crystal & symmetry & case & functional & result \\
\hline
trigonal VSn2Se6 & P-31m & - & PBEsol+DMFT & maximum long-time d-shell magnetic moment in the paramagnetic phase 0.661 μ_B; largest instantaneous d-electron local moment 1.943 μ_B; m*/m_band 1.390 \\
TiNi7 & P-6m2 & neutral Ni vacancy (site 1 of 3), 24-atom cell & PBEsol+DMFT & maximum long-time d-shell magnetic moment in the paramagnetic phase 0.260 μ_B; largest instantaneous d-electron local moment 1.622 μ_B \\
Cr2TeO6 & - & (001) film, about 9 Å thick, with Se for the outermost O & PBEsol+DMFT & maximum long-time d-shell magnetic moment in the paramagnetic phase 3.263 μ_B; largest instantaneous d-electron local moment 3.455 μ_B \\
VRu4Ge3 & I4/mmm & neutral V-on-Ru antisite, 32-atom cell & PBEsol+DMFT & maximum long-time d-shell magnetic moment in the paramagnetic phase 0.606 μ_B; largest instantaneous d-electron local moment 1.866 μ_B \\
tetragonal Sr3HfNb2O9 & P4/mmm & neutral V_Sr defect (site 1 of 2), 30-atom cell & PBEsol+DMFT & maximum long-time d-shell magnetic moment in the paramagnetic phase 0.177 μ_B; largest instantaneous d-electron local moment 1.424 μ_B \\
Na3CrO4 & I-42m & (100) surface, 12.5 Å film & PBEsol+DMFT & maximum long-time d-shell magnetic moment in the paramagnetic phase 1.762 μ_B; largest instantaneous d-electron local moment 2.209 μ_B \\
alpha-Sr2CuB2O6 & - & neutral V_O defect (site 1 of 3), 44-atom cell & PBEsol+DMFT & maximum long-time d-shell magnetic moment in the paramagnetic phase 0.842 μ_B; largest instantaneous d-electron local moment 0.937 μ_B \\
tetragonal Sc2NbZn & P4/mmm & Mo_Nb defect, 1 in 8 & PBEsol+DMFT & maximum long-time d-shell magnetic moment in the paramagnetic phase 0.214 μ_B; largest instantaneous d-electron local moment 1.839 μ_B \\